Computed values

Q: What does vdW-DF give for Sr replacing La (Sr_La) in Ba2LaNbO6 [C2/m] (site fraction 1/4) (remark: doubtful: it includes the strain energy of another functional's geometry)?
A: The substitution energy is 3.1 eV.